Computed values

| Compound | Space group | System | Theory | Remark | Result |
|---|---|---|---|---|---|
| SnSi3C2Ge2 | Pmm2, #25 | biaxial ε∥ = +1.6%, (001) plane | MACE-MPA-0 (machine-learned potential) | doubtful: it relaxed to a cell whose proportions differ from the given one's by over 8% | energy relative to the unstrained cell 2.799 meV/atom; mean in-plane stress, positive in tension 1.694 GPa |
| In2AlAs3 | Cc, #9 | biaxial ε∥ = +2%, (010) plane | PET-OMAD-S (machine-learned potential) | - | energy relative to the unstrained cell 7.146 meV/atom; mean in-plane stress, positive in tension 2.138 GPa |
| Al2NP | R3m, #160 | +0.8% [1-100] uniaxial strain | r²SCAN+D3(BJ)-ATM | - | energy relative to the unstrained cell 0.503 meV/atom; uniaxial stress, positive in tension 1.390 GPa |
| wurtzite magnesium telluride | P6_3mc, #186 | +4.5% biaxial (10-10) strain at constant perpendicular cell length | DFT-PBEsol | - | energy relative to the unstrained cell 31.20 meV/atom; mean in-plane stress, positive in tension 3.069 GPa |
| NiAgAl3 | P3m1, #156 | +3.6% biaxial (0001) strain at constant perpendicular cell length | PET-OMAD-S (machine-learned potential) | - | energy relative to the unstrained cell 30.51 meV/atom; mean in-plane stress, positive in tension 8.089 GPa |
| CaMgH4 | P2_1/m, #11 | biaxial ε∥ = -1.5%, (010) plane | PET-OMat-S (machine-learned potential) | - | energy relative to the unstrained cell 1.221 meV/atom; mean in-plane stress, positive in tension -1.218 GPa |
| B1 lead monotelluride | - | biaxial ε∥ = -0.5%, (001) plane | DFT-PBEsol | - | energy relative to the unstrained cell 0.711 meV/atom; mean in-plane stress, positive in tension -0.674 GPa |
| CdZnSeTe | R3m, #160 | +1.5% [1-100] uniaxial strain | PET-MAD-S 1.6 (machine-learned potential) | - | energy relative to the unstrained cell 0.979 meV/atom; uniaxial stress, positive in tension 0.760 GPa |
| WMoO6 | Pmm2, #25 | +2.25% [010]/[100] shear strain | DFT-PBEsol | - | energy relative to the unstrained cell 1.528 meV/atom; shear stress 1.557 GPa |
| KSbO2S | P4mm, #99 | +6.75% [001]/[110] shear strain | MACE-MPA-0 (machine-learned potential) | - | energy relative to the unstrained cell 6.548 meV/atom; shear stress 1.589 GPa |
| stishovite (silicon(IV) oxide) | - | -1.5% [100] uniaxial strain | non-SCC DFTB (tight binding) | - | energy relative to the unstrained cell 1.641 meV/atom; uniaxial stress, positive in tension -4.635 GPa |
| InGaPAs | Pmm2, #25 | -1.2% [010] uniaxial strain | DFT-PBE | - | energy relative to the unstrained cell 1.110 meV/atom; uniaxial stress, positive in tension -1.144 GPa |
| K5CuSe3 | P-62m, #189 | biaxial ε∥ = +1.5%, (0001) plane | DFT-PBEsol | - | energy relative to the unstrained cell 2.173 meV/atom; mean in-plane stress, positive in tension 0.688 GPa |
| La2CrO6 | I-42m | -1.5% biaxial strain in the (001) plane, other dimensions held | DFT-PBE | - | energy relative to the unstrained cell 5.475 meV/atom; mean in-plane stress, positive in tension -3.421 GPa |
| WTe2 (tungsten(IV) telluride) | - | ultrathin sheet, isotropic in-plane strain of +3% | DFT-PBEsol | - | energy relative to the unstrained cell 20.38 meV/atom; mean in-plane stress, positive in tension 3.024 N/m |
| SnGeSiN4 | Pm, #6 | biaxial ε∥ = -1%, (001) plane | DFT-PBE | - | energy relative to the unstrained cell 2.496 meV/atom; mean in-plane stress, positive in tension -2.886 GPa |
| ScAuSi | P-6m2, #187 | biaxial ε∥ = -1.5%, (0001) plane | AM05 | - | energy relative to the unstrained cell 7.939 meV/atom; mean in-plane stress, positive in tension -5.003 GPa |
| MnFe2Ga | I4/mmm | +2.25% biaxial strain in the (001) plane | MACE-MPA-0 (machine-learned potential) | - | energy relative to the unstrained cell 3.280 meV/atom; mean in-plane stress, positive in tension 2.146 GPa |
| corundum-type dititanium trioxide | - | -1% [11-20] uniaxial strain | DFT-PBE | - | energy relative to the unstrained cell 0.836 meV/atom; uniaxial stress, positive in tension -2.282 GPa |
| titanium(IV) oxide(B) | C2/m, #12 | -1% [010] uniaxial strain | GFN1-xTB (tight binding) | - | energy relative to the unstrained cell 0.584 meV/atom; uniaxial stress, positive in tension -1.795 GPa |
| Pt3PdZn4 | Pmm2, #25 | biaxial ε∥ = +2.25%, (001) plane | SevenNet-l3i5 (machine-learned potential) | - | energy relative to the unstrained cell 3.979 meV/atom; mean in-plane stress, positive in tension 1.812 GPa |
| Sn2SiGeSe8 | - | ultrathin sheet, isotropic in-plane strain of +4.8% | DFT-PBE | - | energy relative to the unstrained cell 43.60 meV/atom; mean in-plane stress, positive in tension 3.247 N/m |
| Ba3Ti3O8 | C2/m, #12 | +2% strain along the [100] axis, no transverse cell relaxation | PET-OMat-S (machine-learned potential) | - | energy relative to the unstrained cell 3.714 meV/atom; uniaxial stress, positive in tension 4.045 GPa |
| Li2Mn3GaO8 | R-3m, #166 | +2.25% [11-20]/[0001] shear strain | PET-OMat-S (machine-learned potential) | - | energy relative to the unstrained cell 0.921 meV/atom; shear stress 1.265 GPa |